Relaxed structures from a DFT study of these cases, among others:
- the reaction 1/2 S2(g) → S(surface) on initially bare Cu(111), after adsorbing 1.5 S per nm²
- the reaction S(g) → S(surface) on initially bare Cu(111), after adsorbing 1.5 S per nm²
- the reaction H2S(g) → S(surface) + H2(g) on initially bare Cu(111), after adsorbing 1.5 S per nm²
- the removal of one surface atom as Cu(g) on initially bare Cu(111), after adsorbing 1.5 S per nm²
- the removal of one surface atom as Cu(g) on bare Cu(111)
- the reaction 1/2 S2(g) → S(surface) on initially bare Cu(111), after adsorbing 4.6 S per nm²
- the reaction S(g) → S(surface) on initially bare Cu(111), after adsorbing 4.6 S per nm²
- the reaction H2S(g) → S(surface) + H2(g) on initially bare Cu(111), after adsorbing 4.6 S per nm²

They can include metastable forms and reference structures, such as a clean host or a free molecule. Learned potentials proposed many of the starting structures, and made any amorphous part.

The surface at one coverage (Cu60S), relaxed in r2SCAN+rVV10 with the first 24 atoms held:
61
Lattice="8.7209 0 0 -4.3605 7.5525 0 0 0 28" pbc="T T F"
Cu 2.907 0 2
Cu 7.267 0 2
Cu 0.727 1.259 2
Cu 5.087 1.259 2
Cu -1.454 2.518 2
Cu 2.907 2.518 2
Cu 0.727 3.776 2
Cu 5.087 3.776 2
Cu -1.454 5.035 2
Cu 2.907 5.035 2
Cu -3.634 6.294 2
Cu 0.727 6.294 2
Cu 1.454 0 4.056
Cu 5.814 0 4.056
Cu -0.727 1.259 4.056
Cu 3.634 1.259 4.056
Cu 1.453 2.518 4.056
Cu 5.814 2.518 4.056
Cu -0.727 3.776 4.056
Cu 3.634 3.776 4.056
Cu -2.907 5.035 4.056
Cu 1.453 5.035 4.056
Cu -0.727 6.294 4.056
Cu 3.634 6.294 4.056
Cu 0 0 6.109
Cu 2.178 1.257 6.101
Cu 6.54 1.255 6.112
Cu -0.001 2.515 6.101
Cu 4.355 2.514 6.1
Cu 2.178 3.772 6.102
Cu 6.534 3.773 6.108
Cu -0.001 5.029 6.1
Cu 4.356 5.031 6.1
Cu -2.183 6.291 6.112
Cu 2.179 6.288 6.1
Cu 0 7.545 6.108
Cu 2.898 0.004 8.148
Cu 5.074 1.26 8.147
Cu -1.446 2.512 8.148
Cu -1.446 5.025 8.148
Cu 5.074 6.277 8.149
Cu 2.898 7.533 8.149
Cu 0.728 1.262 8.168
Cu 2.897 2.518 8.164
Cu 0.732 3.768 8.164
Cu 5.069 3.768 8.168
Cu 2.897 5.018 8.165
Cu 0.728 6.275 8.168
Cu 5.802 0.021 10.179
Cu 3.637 1.242 10.185
Cu 7.972 1.234 10.18
Cu 5.837 2.507 10.178
Cu -0.744 3.771 10.185
Cu 3.71 3.771 10.25
Cu -2.884 5.036 10.179
Cu 1.41 5.099 10.249
Cu -0.748 6.309 10.178
Cu 3.637 6.3 10.189
Cu -2.918 7.521 10.18
Cu 1.409 2.442 10.25
S 2.175 3.77 11.835

The surface at one coverage (Cu60S3), relaxed in r2SCAN+rVV10 with the first 24 atoms held:
63
Lattice="8.7209 0 0 -4.3605 7.5525 0 0 0 28" pbc="T T F"
Cu 2.907 0 2
Cu 7.267 0 2
Cu 0.727 1.259 2
Cu 5.087 1.259 2
Cu -1.454 2.518 2
Cu 2.907 2.518 2
Cu 0.727 3.776 2
Cu 5.087 3.776 2
Cu -1.454 5.035 2
Cu 2.907 5.035 2
Cu -3.634 6.294 2
Cu 0.727 6.294 2
Cu 1.454 0 4.056
Cu 5.814 0 4.056
Cu -0.727 1.259 4.056
Cu 3.634 1.259 4.056
Cu 1.453 2.518 4.056
Cu 5.814 2.518 4.056
Cu -0.727 3.776 4.056
Cu 3.634 3.776 4.056
Cu -2.907 5.035 4.056
Cu 1.453 5.035 4.056
Cu -0.727 6.294 4.056
Cu 3.634 6.294 4.056
Cu 2.179 1.257 6.1
Cu 6.54 1.252 6.101
Cu -0.002 2.514 6.111
Cu 4.354 2.514 6.101
Cu 2.18 3.769 6.101
Cu 6.54 3.774 6.1
Cu -0.006 5.031 6.101
Cu 4.358 5.031 6.111
Cu -2.181 6.287 6.101
Cu 2.179 6.292 6.1
Cu -0.002 7.549 6.111
Cu 4.354 7.548 6.101
Cu 0.723 1.249 8.149
Cu 7.261 2.509 8.149
Cu 5.083 3.766 8.149
Cu 2.9 5.027 8.149
Cu 0.723 6.284 8.149
Cu -1.46 7.544 8.149
Cu 5.083 1.252 8.15
Cu 2.901 2.508 8.191
Cu 0.723 3.769 8.151
Cu -1.459 5.025 8.191
Cu 5.083 6.287 8.151
Cu 2.901 7.543 8.191
Cu 7.969 1.216 10.224
Cu 3.61 1.284 10.227
Cu 1.487 2.51 10.227
Cu 5.809 2.51 10.17
Cu 3.609 3.734 10.224
Cu -0.751 3.802 10.228
Cu -2.873 5.027 10.228
Cu 1.449 5.028 10.171
Cu -0.752 6.251 10.224
Cu 3.61 6.32 10.228
Cu -2.911 7.545 10.171
Cu 1.487 7.545 10.228
S -0.007 2.504 11.838
S 4.352 5.022 11.838
S -0.008 7.539 11.838

The surface at one coverage (Cu60S4), relaxed in r2SCAN+rVV10 with the first 24 atoms held:
64
Lattice="8.7209 0 0 -4.3605 7.5525 0 0 0 28" pbc="T T F"
Cu 2.907 0 2
Cu 7.267 0 2
Cu 0.727 1.259 2
Cu 5.087 1.259 2
Cu -1.454 2.518 2
Cu 2.907 2.518 2
Cu 0.727 3.776 2
Cu 5.087 3.776 2
Cu -1.454 5.035 2
Cu 2.907 5.035 2
Cu -3.634 6.294 2
Cu 0.727 6.294 2
Cu 1.454 0 4.056
Cu 5.814 0 4.056
Cu -0.727 1.259 4.056
Cu 3.634 1.259 4.056
Cu 1.453 2.518 4.056
Cu 5.814 2.518 4.056
Cu -0.727 3.776 4.056
Cu 3.634 3.776 4.056
Cu -2.907 5.035 4.056
Cu 1.453 5.035 4.056
Cu -0.727 6.294 4.056
Cu 3.634 6.294 4.056
Cu 2.179 1.253 6.1
Cu 6.539 1.253 6.1
Cu -0.003 2.513 6.1
Cu 4.358 2.513 6.1
Cu 2.178 3.771 6.108
Cu 6.538 3.771 6.108
Cu -0.002 5.029 6.1
Cu 4.359 5.03 6.1
Cu -2.183 6.289 6.1
Cu 2.177 6.289 6.1
Cu -0.002 7.547 6.108
Cu 4.358 7.547 6.108
Cu 0.725 1.254 8.162
Cu 5.085 1.254 8.162
Cu 2.907 2.501 8.162
Cu 7.267 2.501 8.162
Cu 0.714 3.767 8.162
Cu 5.074 3.767 8.162
Cu -1.455 5.03 8.162
Cu 2.905 5.03 8.162
Cu 0.727 6.277 8.162
Cu 5.087 6.278 8.162
Cu -1.466 7.544 8.162
Cu 2.894 7.544 8.162
Cu 3.604 1.292 10.221
Cu 7.965 1.292 10.221
Cu 1.423 2.464 10.213
Cu 5.784 2.464 10.213
Cu -0.682 3.767 10.222
Cu 3.678 3.767 10.222
Cu 1.424 5.068 10.222
Cu 5.784 5.068 10.221
Cu -0.757 6.24 10.213
Cu 3.603 6.24 10.213
Cu -2.862 7.543 10.221
Cu 1.498 7.543 10.221
S 2.169 3.756 11.818
S 6.529 3.756 11.818
S -0.011 7.532 11.818
S 4.35 7.532 11.818

The surface at one coverage (Cu60S4), relaxed in r2SCAN+rVV10 with the first 24 atoms held:
64
Lattice="8.7209 0 0 -4.3605 7.5525 0 0 0 28" pbc="T T F"
Cu 2.907 0 2
Cu 7.267 0 2
Cu 0.727 1.259 2
Cu 5.087 1.259 2
Cu -1.454 2.518 2
Cu 2.907 2.518 2
Cu 0.727 3.776 2
Cu 5.087 3.776 2
Cu -1.454 5.035 2
Cu 2.907 5.035 2
Cu -3.634 6.294 2
Cu 0.727 6.294 2
Cu 1.454 0 4.056
Cu 5.814 0 4.056
Cu -0.727 1.259 4.056
Cu 3.634 1.259 4.056
Cu 1.453 2.518 4.056
Cu 5.814 2.518 4.056
Cu -0.727 3.776 4.056
Cu 3.634 3.776 4.056
Cu -2.907 5.035 4.056
Cu 1.453 5.035 4.056
Cu -0.727 6.294 4.056
Cu 3.634 6.294 4.056
Cu 2.177 1.255 6.103
Cu 6.537 1.255 6.103
Cu -0.003 2.513 6.111
Cu 4.358 2.513 6.111
Cu 2.178 3.771 6.103
Cu 6.539 3.771 6.103
Cu -0.003 5.031 6.103
Cu 4.357 5.031 6.103
Cu -2.183 6.289 6.111
Cu 2.178 6.289 6.111
Cu -0.002 7.548 6.103
Cu 4.358 7.547 6.103
Cu 0.726 1.242 8.167
Cu 5.086 1.243 8.168
Cu 2.894 2.509 8.168
Cu 7.253 2.509 8.167
Cu 0.725 3.773 8.166
Cu 5.085 3.773 8.167
Cu -1.454 5.019 8.167
Cu 2.907 5.019 8.167
Cu 0.713 6.285 8.167
Cu 5.073 6.285 8.167
Cu -1.456 7.549 8.167
Cu 2.905 7.549 8.166
Cu 1.423 0.033 10.229
Cu 5.785 0.033 10.227
Cu 3.603 1.205 10.22
Cu 7.963 1.206 10.218
Cu 1.497 2.509 10.227
Cu 5.856 2.509 10.229
Cu -0.756 3.809 10.228
Cu 3.605 3.809 10.229
Cu 1.424 4.982 10.218
Cu 5.783 4.982 10.22
Cu -0.683 6.284 10.229
Cu 3.676 6.285 10.228
S -0.011 2.497 11.825
S 4.348 2.496 11.827
S -2.192 6.274 11.826
S 2.168 6.274 11.825

The surface at one coverage (Cu60S6), relaxed in r2SCAN+rVV10 with the first 24 atoms held:
66
Lattice="8.7209 0 0 -4.3605 7.5525 0 0 0 28" pbc="T T F"
Cu 2.907 0 2
Cu 7.267 0 2
Cu 0.727 1.259 2
Cu 5.087 1.259 2
Cu -1.454 2.518 2
Cu 2.907 2.518 2
Cu 0.727 3.776 2
Cu 5.087 3.776 2
Cu -1.454 5.035 2
Cu 2.907 5.035 2
Cu -3.634 6.294 2
Cu 0.727 6.294 2
Cu 1.454 0 4.056
Cu 5.814 0 4.056
Cu -0.727 1.259 4.056
Cu 3.634 1.259 4.056
Cu 1.453 2.518 4.056
Cu 5.814 2.518 4.056
Cu -0.727 3.776 4.056
Cu 3.634 3.776 4.056
Cu -2.907 5.035 4.056
Cu 1.453 5.035 4.056
Cu -0.727 6.294 4.056
Cu 3.634 6.294 4.056
Cu 2.182 1.249 6.118
Cu 6.54 1.26 6.101
Cu 0.002 2.521 6.1
Cu 4.359 2.515 6.083
Cu -2.181 3.781 6.1
Cu 2.18 3.764 6.103
Cu -0.006 5.028 6.12
Cu 4.348 5.033 6.118
Cu -2.193 6.289 6.103
Cu 2.166 6.294 6.123
Cu 0.005 7.541 6.123
Cu 4.356 7.551 6.083
Cu 7.26 0.032 8.146
Cu 0.72 1.246 8.143
Cu 5.116 1.27 8.146
Cu -1.436 2.55 8.147
Cu 5.077 3.765 8.143
Cu 2.904 0.011 8.158
Cu 2.97 2.473 8.166
Cu 0.718 3.729 8.158
Cu -1.493 5.005 8.158
Cu 2.915 5.039 8.158
Cu 0.727 6.298 8.226
Cu 5.014 6.328 8.166
S 1.603 4.761 10.041
S -1.042 6.287 10.041
Cu -0.703 1.331 10.181
Cu 1.521 2.457 10.184
Cu 5.862 2.576 10.18
Cu 5.725 5.065 10.184
Cu 3.895 1.125 10.339
Cu 3.676 3.675 10.292
Cu 3.384 6.455 10.34
Cu -3.018 7.541 10.292
Cu -0.69 3.844 10.481
S 6.14 0.569 11.289
S 2.271 1.248 11.975
S 4.302 5.109 11.975
Cu 7.065 2.172 12.418
Cu 0.783 2.688 12.512
Cu -2.427 4.542 12.512
S -0.718 3.795 13.533

The surface at one coverage (Cu60S9), relaxed in r2SCAN+rVV10 with the first 24 atoms held:
69
Lattice="8.7209 0 0 -4.3605 7.5525 0 0 0 28" pbc="T T F"
Cu 2.907 0 2
Cu 7.267 0 2
Cu 0.727 1.259 2
Cu 5.087 1.259 2
Cu -1.454 2.518 2
Cu 2.907 2.518 2
Cu 0.727 3.776 2
Cu 5.087 3.776 2
Cu -1.454 5.035 2
Cu 2.907 5.035 2
Cu -3.634 6.294 2
Cu 0.727 6.294 2
Cu 1.454 0 4.056
Cu 5.814 0 4.056
Cu -0.727 1.259 4.056
Cu 3.634 1.259 4.056
Cu 1.453 2.518 4.056
Cu 5.814 2.518 4.056
Cu -0.727 3.776 4.056
Cu 3.634 3.776 4.056
Cu -2.907 5.035 4.056
Cu 1.453 5.035 4.056
Cu -0.727 6.294 4.056
Cu 3.634 6.294 4.056
Cu 2.191 1.253 6.069
Cu 6.544 1.267 6.121
Cu -0.005 2.53 6.108
Cu 4.37 2.533 6.091
Cu -2.168 3.778 6.146
Cu 2.159 3.774 6.134
Cu -0.019 5.015 6.127
Cu 4.365 5.034 6.105
Cu 2.174 6.287 6.083
Cu -0.002 7.549 6.08
Cu 4.358 7.541 6.082
Cu -2.189 6.288 6.165
Cu 0.752 1.244 8.044
Cu 7.22 0.014 8.131
Cu 5.125 1.248 8.132
Cu 2.93 2.552 8.119
Cu 5.136 3.788 8.148
Cu 2.903 4.968 8.136
Cu 0.722 6.259 8.078
Cu 2.893 0.005 8.157
Cu 7.277 2.491 8.216
Cu -3.635 6.346 8.228
Cu 0.721 3.776 8.278
Cu -1.486 5.062 8.293
S 3.696 1.367 9.908
S 3.428 6.265 9.882
S 0.133 2.169 9.981
S -0.113 5.634 10.12
Cu 1.659 0.47 10.34
S 5.816 4.015 10.326
Cu 1.276 7.46 10.284
Cu 3.56 3.684 10.37
Cu 6.794 2.03 10.859
Cu 1.167 3.978 10.906
Cu 5.128 5.935 11.432
Cu -1.258 4.457 11.86
S 5.955 0.562 12.537
Cu 2.322 5.999 12.501
S 1.541 0.208 12.613
S 2.74 3.87 12.562
Cu 8.139 0.437 12.658
Cu 6.77 2.441 13.339
Cu 0.738 4.048 13.37
Cu -2.125 5.977 13.528
S -1.193 4.205 14.295

The surface at one coverage (Cu60S12), relaxed in r2SCAN+rVV10 with the first 24 atoms held:
72
Lattice="8.7209 0 0 -4.3605 7.5525 0 0 0 28" pbc="T T F"
Cu 2.907 0 2
Cu 7.267 0 2
Cu 0.727 1.259 2
Cu 5.087 1.259 2
Cu -1.454 2.518 2
Cu 2.907 2.518 2
Cu 0.727 3.776 2
Cu 5.087 3.776 2
Cu -1.454 5.035 2
Cu 2.907 5.035 2
Cu -3.634 6.294 2
Cu 0.727 6.294 2
Cu 1.454 0 4.056
Cu 5.814 0 4.056
Cu -0.727 1.259 4.056
Cu 3.634 1.259 4.056
Cu 1.453 2.518 4.056
Cu 5.814 2.518 4.056
Cu -0.727 3.776 4.056
Cu 3.634 3.776 4.056
Cu -2.907 5.035 4.056
Cu 1.453 5.035 4.056
Cu -0.727 6.294 4.056
Cu 3.634 6.294 4.056
Cu -0.028 5.07 6.043
Cu 0.007 0.006 6.096
Cu 2.205 1.231 6.147
Cu 6.529 1.257 6.107
Cu -0.005 2.494 6.068
Cu 4.35 2.52 6.144
Cu 2.188 3.774 6.128
Cu 6.494 3.765 6.105
Cu 4.339 5.028 6.116
Cu -2.181 6.302 6.105
Cu 2.221 6.299 6.118
Cu 0.015 7.549 6.096
S 0.439 3.885 7.95
Cu 0.762 6.222 8.121
Cu -3.612 6.29 8.1
Cu 2.957 0.002 8.246
Cu 0.787 1.212 8.168
Cu 5.114 1.266 8.161
Cu 2.917 2.485 8.22
Cu 7.24 2.501 8.173
Cu 5.081 3.734 8.214
Cu -1.502 5.037 8.206
Cu 2.918 7.516 8.185
Cu 2.944 5.035 8.295
S 0.34 7.464 9.919
S -0.635 1.335 9.964
S -2.865 5.218 10.056
S 2.898 3.583 10.187
Cu 4.076 6.663 10.281
Cu 1.492 1.85 10.501
Cu 1.669 5.607 10.488
Cu 4.988 3.392 11.055
Cu -1.451 6.711 11.134
S -0.062 4.633 11.848
S 3.173 6.505 12.341
S 2.042 0.807 12.389
S 5.278 1.828 12.529
Cu 1.768 4.973 13.061
Cu -1.498 5.355 13.292
Cu 7.187 0.854 13.357
Cu 3.367 2.338 13.446
Cu -3.556 6.83 13.369
Cu 0.122 3.37 13.771
Cu 5.862 3.316 14.045
Cu 3.87 4.875 14.193
S 2.173 3.589 14.795
S -1.163 2.156 15.004
S -2.873 5.407 14.996
